Crystal & Theory & Remark & Work of separation [J/m²] & Work of adhesion (at most twice the metal's surface energy) [J/m²] & Contact angle [degrees] \\
\hline
Au(111)/baddeleyite-type HfO$_2$(001) stack & r²SCAN+rVV10 & this method failed a lab check: a work of adhesion's change between two substrates & 0.830 & 0.827 & 109 \\